DFT results

Calculations on the (0001) surface of Fe3Pt in P63/mmc (19.2 Å film) with PBEsol yield an electronic DOS in a window of about ±0.2 eV centered on the Fermi energy of 1.202 states/eV per atom, a spin polarisation in the vicinity of the Fermi level of -44.16 % and a maximum local spin moment of 2.822 μB. Calculations on a (101)-oriented tetragonal V-Mo-Ir compound V4MoIr5 surface in P4/mmm (10.8 Å thick film) with SCAN+rVV10 yield an electronic DOS in a window of about ±0.2 eV centered on the Fermi energy of 0.849 states/eV per atom. With r2SCAN, we obtain for a (110)-oriented cubic Mg-Hf-Ni-Zn compound MgHfNiZn surface in F-43m (11.1 Å thick film) an electronic DOS in a window of about ±0.2 eV centered on the Fermi energy of 0.523 states/eV per atom. With HSE12, we obtain for a (001)-oriented orthorhombic Cr-Ir compound CrIr2 surface in Cmcm (8.5 Å thick film) an electronic DOS in a window of about ±0.2 eV centered on the Fermi energy of 0.651 states/eV per atom. With HSE06, we obtain for the (10-10) surface of SrLa2 in P-3m1 (9.8 Å film) (remark: doubtful) an electronic DOS in a window of about ±0.2 eV centered on the Fermi energy of 1.095 states/eV per atom. With HSE06, we obtain for a (100)-oriented orthorhombic V-W-Mo compound V3W2Mo3 surface in Immm (6.1 Å thick film) an electronic DOS in a window of about ±0.2 eV centered on the Fermi energy of 0.588 states/eV per atom. With PBEsol, we obtain for a (110)-oriented cubic Sc-Hf-Cu-Ga compound ScHfCuGa surface in F-43m (6.9 Å thick film) an electronic DOS in a window of about ±0.2 eV centered on the Fermi energy of 1.060 states/eV per atom and a maximum local spin moment of 0.001 μB. Calculations on the (10-11) surface of Mg3Au2Ag2 in R-3m (11.7 Å film) with r2SCAN yield an electronic DOS in a window of about ±0.2 eV centered on the Fermi energy of 0.339 states/eV per atom. With rVV10, we obtain for a free-standing 2D crystal of rhombohedral indium bismuth telluride (InBi2Te4) in R-3m (2 monolayers) an electronic DOS in a window of about ±0.2 eV centered on the Fermi energy of 0.501 states/eV per atom. Calculations on rhombohedral Ba-Rh-Ni compound Ba2RhNi in R3m with HSE06 yield an electronic DOS in a window of about ±0.2 eV centered on the Fermi energy of 0.388 states/eV per atom, a spin polarisation in the vicinity of the Fermi level of 16.18 % and a maximum local spin moment of 0.080 μB. With optB86b-vdW, we obtain for tetragonal Nb-Mo-Zn compound Nb2MoZn in P4/mmm an electronic DOS in a window of about ±0.2 eV centered on the Fermi energy of 0.515 states/eV per atom and a Fermi velocity averaged over the Fermi surface of 4.167 10⁵ m/s. With LDA, we obtain for monoclinic Ca-Pd-Au compound Ca2Pd2Au3 in C2/m an electronic DOS in a window of about ±0.2 eV centered on the Fermi energy of 0.337 states/eV per atom. Calculations on the (110) surface of Sc2SbTe in P4/mmm (5.8 Å film) with LDA yield an electronic DOS in a window of about ±0.2 eV centered on the Fermi energy of 0.653 states/eV per atom. With PBEsol, we obtain for tetragonal Cr-Rh compound CrRh2 in I4/mmm an electronic DOS in a window of about ±0.2 eV centered on the Fermi energy of 0.979 states/eV per atom, a Fermi velocity averaged over the Fermi surface of 4.469 10⁵ m/s, a polycrystalline shear modulus in the Voigt-Reuss-Hill approximation of 152.2 GPa, a VRH Young's modulus of 388.2 GPa, a second-order elastic constant C11 of 565.1 GPa and a second-order elastic constant C12 of 104.6 GPa. Calculations on Ru4Ir in R-3m with PBEsol yield an electronic DOS in a window of about ±0.2 eV centered on the Fermi energy of 0.982 states/eV per atom. With v2-sregTM, we obtain for a (101)-oriented tetragonal Mo-Co-Al compound MoCo3Al2 surface in P4/mmm (5.2 Å thick film) an electronic DOS in a window of about ±0.2 eV centered on the Fermi energy of 0.735 states/eV per atom. With PBEsol, we obtain for the (100) face of tetragonal strontium platinum palladium phosphide (Sr2Pt2Pd2P3) in I-4m2 (4.2 Å thick film) an electronic DOS in a window of about ±0.2 eV centered on the Fermi energy of 0.582 states/eV per atom. With rVV10, we obtain for a free-standing 2D crystal of trigonal zirconium monochloride (ZrCl) in P-3m1 (2 monolayers) an electronic DOS in a window of about ±0.2 eV centered on the Fermi energy of 0.569 states/eV per atom. With PBEsol, we obtain for tetragonal Hf3Nb2C3N2 in I4/mmm an electronic DOS in a window of about ±0.2 eV centered on the Fermi energy of 0.320 states/eV per atom, a polycrystalline shear modulus in the Voigt-Reuss-Hill approximation of 193.9 GPa, a VRH Young's modulus of 474.0 GPa, a second-order elastic constant C11 of 546.0 GPa, a second-order elastic constant C12 of 215.0 GPa and a second-order elastic constant C13 of 112.1 GPa. With r2SCAN, we obtain for a (10-10)-oriented hexagonal Hf2NiAsP surface in P6_3/mmc (6.5 Å thick film) an electronic DOS in a window of about ±0.2 eV centered on the Fermi energy of 0.296 states/eV per atom. With r²SCAN+SOC, we obtain for the (100) face of orthorhombic iridium monoboride (IrB) in Cmcm (10.1 Å thick film) an electronic DOS in a window of about ±0.2 eV centered on the Fermi energy of 0.275 states/eV per atom. Calculations on the (010) face of monoclinic palladium selenide (Pd5Se4) in P2_1/c (4.6 Å thick film) with HISS yield an electronic DOS in a window of about ±0.2 eV centered on the Fermi energy of 0.525 states/eV per atom. With HISS+SOC, we obtain for GaSnBi in I4mm an electronic DOS in a window of about ±0.2 eV centered on the Fermi energy of 0.487 states/eV per atom and a Fermi velocity averaged over the Fermi surface of 10.28 10⁵ m/s. With r²SCAN+SOC, we obtain for the (11-20) surface of Ba2Pt6GaAs in R-3m (10.0 Å film) an electronic DOS in a window of about ±0.2 eV centered on the Fermi energy of 0.472 states/eV per atom.